DFT results

Formula  Space group  System  Functional  Remark  Result
Ru9Al  P-6m2, hexagonal  -1% biaxial strain in the (11-20) plane  DFT (r2SCAN)  -  electronic density of states near the Fermi level (within about 0.2 eV) 0.751 states/eV per atom; strain energy per atom 5.540 meV per atom; mean in-plane stress (negative in compression) -6.501 GPa
ordered Mg0.4Cd0.6Te  I-4m2, tetragonal  -  hybrid DFT (HSE06)  -  mass per unit volume 4.901 g/cm3; avg. NN distance r_NN 2.816 Å; unit cell dimension a 4.618 Å; c-axis lattice parameter 32.53 Å; average distance from the Te site to its 4 nearest neighbors 2.825 Å
BaSn3S4  Cmmm, orthorhombic  -  PET-OMat-S (machine-learned potential)  -  K_0 49 GPa
Ni2AuSn  F-43m  -  DFT (LDA)  -  formation energy per atom 0.00 eV per atom
Al6N2P3As  P3m1  -  DFT (LDA)  -  volume 16.9 A^3/atom
thallium lead triiodide  Cmcm, orthorhombic  +1.2% biaxial strain in the (001) plane  DFT (r2SCAN)  doubtful  hole eff. mass (directional harmonic avg.) 0.785 m₀
Ti5Au  P4/mmm, tetragonal  -  PET-OMat-S (machine-learned potential)  -  formation energy per atom -0.16 eV per atom
SbS2  C2/m, monoclinic  -  M08-HX  -  computed band-gap energy 3.65 eV
CaCo2Ge2  I4/mmm  on the lattice of CaCo2Sn2  PBEsol+DMFT  doubtful: a control may not isolate what it is meant to, or may not be quite as described  QP mass enhancement 1.613
Mg2AuInS4  I-42m, tetragonal  +1% biaxial strain in the (001) plane  DFT (r2SCAN)  -  hole eff. mass (directional harmonic avg.) 0.574 m₀; strain energy per atom 0.736 meV per atom; mean in-plane stress (negative in compression) 0.524 GPa
Mg2SnHg2S5  R3m  at 4 GPa  hybrid DFT (HSE06)  -  electronic density of states near the Fermi level (within about 0.2 eV) 0.115 states/eV per atom
Y4N2STe2  C2/m, monoclinic  +1.6% uniaxial strain along [001]  DFT-PBEsol  -  volume 23.5 A^3/atom